First-principles data

| Crystal | Space group | Case | Theory | Transition level above valence band (0/-1) [eV] | Transition level below conduction band (0/-1) [eV] |
|---|---|---|---|---|---|
| yttrium bismuth selenide (YBiSe3) | #11 | vanadium on the Y site | HSE06 | 0.95 | 0.97 |